DFT results

When the (110) surface of VN (space group F-43m) (10.8 Å film) is calculated with PBEsol, the vacuum work function is 4.52 eV. Experiment gives VN (Fm-3m) a work function of 3.56 eV.
When a (100) slab of sodium zinc antimonide (space group P4/nmm) (6.6 Å thick layer) is calculated with LDA, the vacuum work function is 3.47 eV.
We ran PBE+D3(BJ) on a nanosheet of NbSnS₂Se₂ (space group Pm) (2 layers thick) and found that its vacuum work function is 5.39 eV.
We ran LDA on a nanosheet of MoReS₃Se (space group Pm) (2 layers thick) (remark: doubtful) and found that its vacuum work function is 4.40 eV.
We ran PBEsol on a (001) slab of Hf₃CN₂ (space group Immm) (4.8 Å thick layer) and found that its vacuum work function is 2.99 eV.
We ran r²SCAN on a (101̄0) slab of hexagonal nickel selenide (9.5 Å thick layer) and found that its vacuum work function is 5.21 eV.
When a (112̄0) slab of WSiC₂ (space group P6₃mc) (7.8 Å thick layer) is calculated with PBE, the vacuum work function is 4.64 eV.
We ran WC on a (001) slab of TaMo₂ (space group Cmcm) (11.2 Å thick layer) and found that its vacuum work function is 4.31 eV.
We ran r²SCAN on a (010) film of Zr3RuW2Si3 (about 12 Å thick ({10-10} on the underlying hexagonal axes), with Pt for the outermost Si) and found that its vacuum work function is 4.16 eV.
When the (100) surface of MnVO4 (space group Cmmm) (6.3 Å film) is calculated with PBEsol, the vacuum work function is 6.17 eV.
We ran r2SCAN+rVV10 on a nanosheet of HfTeS and found that its vacuum work function is 4.99 eV.
We ran PBE on a (112̄0) slab of anti-CdI2-type dititanium oxide (4.4 Å thick layer) and found that its vacuum work function is 3.23 eV.
When the (10-10) surface of ZrRu2 (space group P63/mmc) (4.4 Å film) is calculated with PBE, the vacuum work function is 3.25 eV.
When a (110) slab of iridium oxide (space group P4₂/mnm) (9.5 Å thick layer) is calculated with PBE, the vacuum work function is 5.80 eV.
We ran r²SCAN on a (010) slab of nickel monosilicide (space group Pmmn) (16.4 Å thick layer) and found that its vacuum work function is 4.93 eV. When NiSi (Pnma) is measured, the work function is 4.84 eV (approximate value).
When a slab cut parallel to the (101) plane of titanium diantimonide (thickness t ≈ 11 Å) is calculated with r²SCAN, the vacuum work function is 4.39 eV.
We ran r²SCAN on a (100) slab of Cu₂TlTe₂ (space group I4/mmm) (3.9 Å thick layer) and found that its vacuum work function is 5.15 eV.
When the (001) surface of RuAl (space group P213) (4.8 Å film) is calculated with optB88-vdW, the vacuum work function is 4.51 eV.
When a (110) slab of AgPb (space group Pm3̄m) (7.8 Å thick layer) is calculated with r²SCAN, the vacuum work function is 4.14 eV.
When a (0001) slab of Pt₂Si₃ (space group P6₃/mmc) (18.1 Å thick layer) is calculated with PBE, the vacuum work function is 4.33 eV.
When a (0001) slab of D019 WIr₃ (4.4 Å thick layer) is calculated with PBEsol, the vacuum work function is 5.32 eV.
We ran PBE+D3 on the (11-20) surface of Si2CGe (space group R3m) (7.1 Å film) and found that its vacuum work function is 4.67 eV.
We ran revPBE on the (100) surface of eta2-AlCu (space group C2/m) (15.9 Å film) and found that its vacuum work function is 3.82 eV.
When a nanosheet of NiClI (space group R3m) (2 layers thick) is calculated with LDA (remark: doubtful), the vacuum work function is 4.82 eV.